Computed values

Task: estimate the r2SCAN+rVV10 result for the reaction Ni(CO)4 → Ni(CO)3* + CO (neutral ligand's displacement) on NH2/NH-terminated β-Si3N4(0001) (6.0 NH2 nm⁻², 6.0 NH nm⁻²) (cell cross-section 1.50 nm² parallel to the surface).
Answer: d_Ni-N (new bond, final state) 2.09 Å